DFT results

Formula & Space group & System & Method & Remark & Formation energy [eV per atom] & observed \\
\hline
NiCo3Se4S4 & C2/m & - & HSE06 & doubtful: it includes the strain energy of another functional's geometry & -0.3 & - \\
C6Br6 & P21/c & - & r²SCAN+D3(BJ) & - & 0.0 & - \\
chromium diphosphide (CrP2) & P-6m2 & - & RPA@r²SCAN & - & -0.4 & - \\
UAsSb & P4/nmm & - & HSE06 & doubtful: it includes the strain energy of another functional's geometry & -0.9 & - \\
ordered Hf0.5Ti0.5WSi2 & Pmmm & - & OFR2 & doubtful: it includes the strain energy of another functional's geometry & -0.1 & - \\
BiScS3 & P-1 & P-1 configuration, 75% heteroatomic pairs & r²SCAN & - & -1.2 & - \\
ordered TiPtS3Te0.5Se0.5 & P1 & - & rVV10 & - & -0.8 & - \\
silver gallium ditelluride (AgGaTe2) & I4/mcm & - & vdW-DF-cx & - & 0.0 & AgGaTe2 (I-42d): formation enthalpy = -140.2 kJ/mol \\